First-principles data

the gas-phase protolysis MoOCl3I + HI → MoOCl2I2 + HCl | PW6B95-D3(BJ)//ωB97X-D3(BJ) (remark: the same calculation in ωB97M-V missed its lab check on activation energies) | activation enthalpy at 298 K (from separated reactants, singlet path) 36.0 kJ/mol
gas-phase ligand exchange TiH(CH3)Cp2 + SiH4 → TiH2Cp2 + SiH3CH3 | PW6B95-D3(BJ)//ωB97X-D3(BJ) (remark: not checked against measurements) | activation enthalpy at 298 K (from separated reactants, singlet path) 48.4 kJ/mol
the gas-phase silylation Mo((CH3)3CN)2Cl2 + SiH4 → Mo((CH3)3CN)2(SiH3)Cl + HCl | PBE0-D3(BJ)//ωB97X-D3(BJ) (remark: not checked against measurements) | activation enthalpy at 298 K (from separated reactants, singlet path) 112.1 kJ/mol
gas-phase addition W((CH3)3CN)2(N(CH3)2)2 + CH3OH → W((CH3)3CNH)((CH3)3CN)(N(CH3)2)2(CH3O) | PBE0-D3(BJ)//ωB97X-D3(BJ) (remark: not checked against measurements) | activation enthalpy at 298 K (from separated reactants, singlet path) 25.1 kJ/mol
reaction of AlH(CH3)I with HI to form AlHI2 and CH4 in the gas phase | ωB97M-V//ωB97X-D3(BJ) (remark: this method missed its lab check on activation energies) | activation enthalpy at 298 K (from separated reactants, singlet path) 20.3 kJ/mol
gas-phase ligand exchange between AlH2(C2H5) and SiH4 to form AlH3 and SiH3CH2CH3 | PW6B95-D3(BJ)//ωB97X-D3(BJ) (remark: not checked against measurements) | activation enthalpy at 298 K (from separated reactants, singlet path) 75.0 kJ/mol
gas-phase WOF4 + CH3CH(CH3)OH ⟶ WO(CH3CH(CH3)O)F3 + HF | CCSD(T)//ωB97X-D3(BJ) (remark: the same calculation in ωB97M-V missed its lab check on activation energies; the saddle lies below the separated products; its basis overbinds saddles with such heavy atoms, so the barrier is probably too low) | activation enthalpy at 298 K (from separated reactants, singlet path) -15.6 kJ/mol
vapor-phase conversion of Ti(CH3)Cl3 to Ti(CH3CH(CH3)O)Cl3 by protonolysis with CH3CH(CH3)OH (byproduct CH4) | PBE0-D3(BJ)//ωB97X-D3(BJ) (remark: the same calculation in ωB97M-V missed its lab check on activation energies) | activation enthalpy at 298 K (from separated reactants, singlet path) 18.6 kJ/mol
gas-phase protolysis MoH2(EtCp)2 + HCOOH → MoH2(EtCp)(HCOO) + EtCpH, EtCpH: 1-ethylcyclopentadiene | ωB97M-V//ωB97X-D3(BJ) (remark: this method missed its lab check on activation energies; the saddle lies below the separated products) | activation enthalpy at 298 K (from separated reactants, singlet path) 137.7 kJ/mol
gas-phase protolysis MnCp2 + HI → MnCpI + CpH | ωB97M-V//ωB97X-D3(BJ) (remark: this method missed its lab check on activation energies; a ground state's spin is unsure) | activation enthalpy at 298 K (from separated reactants, sextet path) 18.9 kJ/mol
gas-phase abstraction Hf(N(CH3)2)3Cp + CH3 → Hf(CH3NCH2)(N(CH3)2)2Cp + CH4 | PW6B95-D3(BJ)//ωB97X-D3(BJ) (remark: the same calculation in ωB97M-V missed its lab check on activation energies) | activation enthalpy at 298 K (from separated reactants, doublet path) 15.2 kJ/mol
gas-phase reaction Zn(C2H5)2 → ZnH(C2H5) + C2H4 | optB88-vdW//PBE0-D3(BJ) (remark: the same calculation in ωB97M-V missed its lab check on main-group barriers) | activation enthalpy at 298 K (one step) 174.1 kJ/mol
gas-phase ligand exchange Cu(P(CH3)3)(acac) + SiH3N(CH3)2 → Cu(N(CH3)2)(P(CH3)3) + SiH3OC(CH3)(CHC(CH3)(O)), acac: acetylacetonate | ωB97M-V//ωB97X-D3(BJ) (remark: not checked against measurements; the saddle lies below the separated products) | activation enthalpy at 298 K (from separated reactants, singlet path) 30.8 kJ/mol
gas-phase ligand exchange between RuH(O)F3 and SiH4 to form RuH2(O)F2 and SiH3F | PBE0-D3(BJ)//ωB97X-D3(BJ) (remark: not checked against measurements; a species has a lower, rearranged form) | activation enthalpy at 298 K (from separated reactants, singlet path) 50.1 kJ/mol
gas-phase ligand exchange between Sn(CH3)2Cl2 and Al(CH3)3 to form Sn(CH3)3Cl and Al(CH3)2Cl | PW6B95-D3(BJ)//ωB97X-D3(BJ) (remark: not checked against measurements) | activation enthalpy at 298 K (from separated reactants, singlet path) -3.6 kJ/mol
gas-phase reaction CH3CH2N(CH3)CH3 → HN(CH3)2 + C2H4 | r²SCAN+rVV10//PBE0-D3(BJ) (remark: the same calculation in ωB97M-V missed its lab check on main-group barriers) | activation enthalpy at 298 K (one step) 258.5 kJ/mol
the gas-phase ligand exchange Cu(P(CH3)3)(acac) + AlCl3 → Cu(P(CH3)3)Cl + Al(acac)Cl2, acac: acetylacetonate | PBE0-D3(BJ)//ωB97X-D3(BJ) (remark: not checked against measurements; a lower saddle may exist) | activation enthalpy at 298 K (from separated reactants, singlet path) -167.6 kJ/mol
abstraction WF6(g) + GeH3(g) → WF5(g) + GeH3F(g) | PBE0-D3(BJ)//ωB97X-D3(BJ) (remark: the same calculation in ωB97M-V missed its lab check on activation energies; strong spin-orbit coupling is left out) | activation enthalpy at 298 K (from separated reactants, doublet path) -4.5 kJ/mol
gas-phase ligand exchange between SnCl2 and SiH(CH3)3 to form SnHCl and SiCl(CH3)3 | PBE0-D3(BJ)//ωB97X-D3(BJ) (remark: not checked against measurements) | activation enthalpy at 298 K (from separated reactants, singlet path) 49.9 kJ/mol
gas-phase protolysis Rh(C2H4)2(acac) + PH3 → Rh(C2H4)2(PH2) + Hacac, Hacac: acetylacetone (enol), acac: acetylacetonate | PW6B95-D3(BJ)//ωB97X-D3(BJ) (remark: the same calculation in ωB97M-V missed its lab check on activation energies) | activation enthalpy at 298 K (from separated reactants, singlet path) 79.0 kJ/mol
the gas-phase protolysis Ti(CH3)Cl3 + HI → Ti(CH3)Cl2I + HCl | PW6B95-D3(BJ)//ωB97X-D3(BJ) (remark: the same calculation in ωB97M-V missed its lab check on activation energies) | activation enthalpy at 298 K (from separated reactants, singlet path) 50.4 kJ/mol
gas-phase ligand exchange NiH(tmeda)Cl + SiH4 → NiH2(tmeda) + SiH3Cl, tmeda: tetramethylethylenediamine | PBE0-D3(BJ)//ωB97X-D3(BJ) (remark: not checked against measurements; a ground state's spin is unsure) | activation enthalpy at 298 K (from separated reactants, singlet path) 73.1 kJ/mol
reaction of BBrI2 with HI to form BI3 and HBr in the gas phase | PW6B95-D3(BJ)//ωB97X-D3(BJ) (remark: the same calculation in ωB97M-V missed its lab check on activation energies) | activation enthalpy at 298 K (from separated reactants, singlet path) 82.3 kJ/mol
gas-phase RuOF4 + CH3CH(CH3)OH ⟶ RuO(CH3CH(CH3)O)F3 + HF | CCSD(T)//ωB97X-D3(BJ) (remark: the same calculation in ωB97M-V missed its lab check on activation energies; its basis overbinds saddles with such heavy atoms, so the barrier is probably too low) | activation enthalpy at 298 K (from separated reactants, singlet path) -29.3 kJ/mol